Computed values

r²SCAN+rVV10 run on tin oxide (SnO) (P4/nmm, No. 129), litharge structure, in tension along [001], other stresses relaxed finished: gap between the layers (at 0% tensile strain) = 2.480 Å, gap between the layers (at 1% tensile strain) = 2.523 Å, gap between the layers (at 2.5% tensile strain) = 2.587 Å, gap between the layers (at 5% tensile strain) = 2.696 Å, gap between the layers (at 5.6% tensile strain) = 2.724 Å, gap between the layers (at 6.2% tensile strain) = 2.751 Å